| compound | symmetry | method | result |
|---|---|---|---|
| K2GeO2S | C2/m, no. 12 | r²SCAN | hole mass (at 10° from the normal to the ab plane) 2.2 m_e; hole mass (at 10° from a) 5.2 m_e; hole mass (along b) 10 m_e |
| BiTi4S8 | C2, no. 5 | r²SCAN | hole mass (at 6° from a) 1.0 m_e; hole mass (at 6° from the normal to the ab plane) 2.4 m_e; hole mass (along b) 4.3 m_e |
| YVSe4 | P-1 | r2SCAN+rVV10 | hole mass (at 15° from [11−1]) 1.4 m_e; hole mass (at 21° from [1−1−1]) 1.8 m_e; hole mass (at 19° from [101]) 2.2 m_e |
| Na2CuF5 | Imm2, no. 44 | r²SCAN | hole mass (along b) 13 m_e; hole mass (along c) 14 m_e; hole mass (along a) 50 m_e |
| C20H22Br2I2N8O4S2 | P-1, no. 2 | r2SCAN+rVV10 | hole mass (at 2° from [101]) 6.2 m_e |
| Pb4GeS5 | I4, no. 79 | r2SCAN+rVV10 | hole mass (in the ab plane) 0.22 m_e; hole mass (along c) 0.32 m_e |
| Li2NbI6 | R-3, no. 148 | r2SCAN+rVV10 | hole mass (in the ab plane) 3.0 m_e; hole mass (along c) 4.1 m_e |
| PrRuO3 | Pnma, no. 62 | r²SCAN | hole mass (along a) 1.7 m_e; hole mass (along c) 2.0 m_e; hole mass (along b) 11 m_e |
| NaVIO6 | P312, no. 149 | r²SCAN | hole mass (in the ab plane) 3.5 m_e; hole mass (along c) 20 m_e |
| Rb3Mg2SnF9 | P-3m1, no. 164 | r²SCAN | hole mass (in the ab plane) 3.4 m_e |
| Ag3MgF6 | P2_1/c, no. 14 | r²SCAN | hole mass (along a) 10 m_e; hole mass (along b) 13 m_e; hole mass (normal to the ab plane) 43 m_e |
| TlZn(SO4)Cl | P21/c | r²SCAN | hole mass (at 6° from [101]) 2.6 m_e; hole mass (along b) 4.8 m_e; hole mass (at 13° from [10−1]) 7.6 m_e |
| Ba2Mg2As2O | P63/mmc | r2SCAN+rVV10 | hole mass (in the ab plane) 1.2 m_e; hole mass (along c) 0.58 m_e |
| barium diselenite | C2/c, no. 15 | r2SCAN+rVV10 | hole mass (at 3° from the normal to the bc plane) 0.68 m_e; hole mass (along b) 2.7 m_e; hole mass (at 3° from c) 7.8 m_e |
| InTaTeO5(TeO3) | Pca2_1, no. 29 | r²SCAN | hole mass (along c) 1.3 m_e; hole mass (along a) 1.6 m_e |
| CsKNa2Li12Si4O16 | I4/m, no. 87 | r²SCAN | hole mass (in the ab plane) 5.7 m_e; hole mass (along c) 5.1 m_e |
| CsRuV2O8 | C2/m, no. 12 | r²SCAN | hole mass (along b) 2.3 m_e; hole mass (along a) 27 m_e |
| K2Cu2TeO6 | C2/m, no. 12 | r²SCAN | hole mass (along a) 2.5 m_e; hole mass (along b) 14 m_e |
| La5CuS8 | I-4, no. 82 | r²SCAN | hole mass (in the ab plane) 1.3 m_e |
| platinum(II) sulfate | P4_2/m, no. 84 | r²SCAN | hole mass (in the ab plane) 2.5 m_e; hole mass (along c) 7.5 m_e |
| AuSbSe | C2/c, no. 15 | r2SCAN+rVV10 | hole mass (at 7° from the normal to the ab plane) 0.17 m_e; hole mass (along b) 0.53 m_e; hole mass (at 7° from a) 1.1 m_e |
| Rb2KZnBr5 | I4/mcm | r2SCAN+rVV10 | hole mass (in the ab plane) 3.7 m_e; hole mass (along c) 4.7 m_e |
| Cs6IBr5 | C2/m, no. 12 | r2SCAN+rVV10 | hole mass (at 2° from [10−1]) 3.0 m_e; hole mass (at 2° from [101]) 26 m_e; hole mass (along b) 27 m_e |
| alpha′-Ca(BH4)2 | I-42d | r²SCAN | hole mass (in the ab plane) 1.8 m_e; hole mass (along c) 2.5 m_e |